amorphous indium gallium zinc oxide with an atomic ratio of In:Ga:Zn = 4:2:3, O atom (bonded to 3 In and 1 Zn; 3.83 Å from the defect) at interstitial H (charge -1; as H on metal; nearest metals Zn at 1.6 Å, In at 2.1 Å, In at 2.9 Å, In at 3.0 Å and In at 3.1 Å); LAK on r2SCAN geometries (remark: such values missed their lab check; a learned potential made the glass; usually not the lowest form at this charge); ¹⁷O quadrupole coupling constant (C_Q): 2.44 MHz
InGaZnO<sub>4</sub> in the amorphous state, O atom (bonded to 2 Ga and 1 Zn at 1.82 to 1.92 Å), defect-free, melt-quenched sample 8; HSE06 on r2SCAN geometries (remark: such values missed their lab check; a learned potential made the glass); ¹⁷O quadrupole coupling constant (C_Q): 5.06 MHz
non-crystalline In-Zn oxide of metal composition In:Zn = 1:3, O atom (bonded to 2 In and 1 Zn; to 2 In and 2 Zn without the defect; 2.53 Å from the defect) at an O vacancy (charge +2; the missing O was bonded to 2 In and 2 Zn; nearest metals In at 2.2 Å, Zn at 2.5 Å, Zn at 2.5 Å, In at 2.7 Å and In at 3.2 Å); LAK on r2SCAN geometries (remark: such values missed their lab check; a learned potential made the glass); ¹⁷O quadrupole coupling constant (C_Q): 4.51 MHz
non-crystalline In-Ga oxide of metal composition In:Ga = 1:5, O atom (bonded to 3 Ga at 1.85 to 1.95 Å), defect-free, melt-quenched sample 2; LAK on r2SCAN geometries (remark: such values missed their lab check; a learned potential made the glass); ¹⁷O quadrupole coupling constant (C_Q): 5.30 MHz
amorphous In-Ga-Zn oxide (In:Ga:Zn = 1:4:1), O atom (bonded to 1 In and 2 Ga; 3.11 Å from the defect) at an O vacancy (charge +2; the missing O was bonded to 3 Ga; nearest metals Ga at 2.0 Å, Ga at 2.1 Å, Ga at 2.2 Å, Ga at 2.9 Å and Ga at 3.5 Å); LAK on r2SCAN geometries (remark: such values missed their lab check; a learned potential made the glass; includes a lasting rearrangement of the glass); ¹⁷O quadrupole coupling constant (C_Q): 4.10 MHz
non-crystalline In-Zn oxide of metal composition In:Zn = 1:5, O atom (bonded to 1 In and 3 Zn; 3.64 Å from the defect) at interstitial H (charge +1; as a hydroxyl; nearest metals Zn at 2.3 Å, Zn at 2.4 Å, Zn at 2.4 Å, Zn at 2.5 Å and Zn at 2.9 Å); DFT (r2SCAN) (remark: such values missed their lab check; a learned potential made the glass; includes a lasting rearrangement of the glass); ¹⁷O quadrupole coupling constant (C_Q): 1.65 MHz; electric-field-gradient (EFG) asymmetry η: 0.79
amorphous indium gallium zinc oxide with an atomic ratio of In:Ga:Zn = 1:3:6, O atom (bonded to 1 Ga and 3 Zn at 1.93 to 2.05 Å), defect-free, melt-quenched sample 3; r2SCAN with semicore states (remark: such values missed their lab check; a learned potential made the glass); ¹⁷O quadrupole coupling constant (C_Q): 2.56 MHz
amorphous indium gallium zinc oxide with an atomic ratio of In:Ga:Zn = 2:1:1, O atom (bonded to 2 In and 2 Zn; 2.76 Å from the defect) at interstitial H (charge -1; as a hydroxyl; nearest metals In at 2.6 Å, Zn at 2.6 Å, In at 2.6 Å, In at 2.6 Å and Zn at 2.7 Å); HSE06 on r2SCAN geometries (remark: such values missed their lab check; a learned potential made the glass; it may ionize in a larger cell; metals trap two of the electrons, and in HSE06 such forms are almost never as stable as charge +1; the sign means little, as η is near 1); ¹⁷O quadrupole coupling constant (C_Q): -2.04 MHz
amorphous indium gallium zinc oxide with an atomic ratio of In:Ga:Zn = 4:1:1, O atom (neighbours In at 2.13 Å (which has 5 O), In at 2.17 Å (6 O), In at 2.19 Å (5 O), In at 2.19 Å (6 O); 2.37 Å from the defect) at an O vacancy holding one H (charge +1; as H on metal; the missing O was bonded to 4 In; nearest metals In at 2.0 Å, In at 2.3 Å, In at 2.6 Å, In at 2.6 Å and In at 3.5 Å); DFT (r2SCAN) (remark: such values missed their lab check; a learned potential made the glass); ¹⁷O quadrupole coupling constant (C_Q): 1.74 MHz; electric-field-gradient (EFG) asymmetry η: 0.49
amorphous indium gallium zinc oxide with an atomic ratio of In:Ga:Zn = 3:1:1, O atom (bonded to 2 In and 2 Zn; 2.65 Å from the defect) at an O vacancy (charge 0; the missing O was bonded to 2 In and 1 Zn; nearest metals In at 1.7 Å, Zn at 1.8 Å, In at 1.9 Å, In at 3.3 Å and Zn at 3.3 Å); HSE06 on r2SCAN geometries (remark: such values missed their lab check; a learned potential made the glass; it may ionize in a larger cell; includes a lasting rearrangement of the glass); ¹⁷O quadrupole coupling constant (C_Q): -2.99 MHz
amorphous indium gallium zinc oxide with an atomic ratio of In:Ga:Zn = 1:2:1, O atom (bonded to 2 Ga and 1 Zn at 1.81 to 1.98 Å), defect-free, melt-quenched sample 4; DFT (r2SCAN) (remark: such values missed their lab check; a learned potential made the glass); ¹⁷O quadrupole coupling constant (C_Q): 5.15 MHz; electric-field-gradient (EFG) asymmetry η: 0.38
non-crystalline In-Ga oxide of metal composition In:Ga = 3:1, O atom (bonded to 3 In at 2.10 to 2.27 Å), defect-free, melt-quenched sample 1; HSE06 on r2SCAN geometries (remark: such values missed their lab check; a learned potential made the glass); ¹⁷O quadrupole coupling constant (C_Q): 5.12 MHz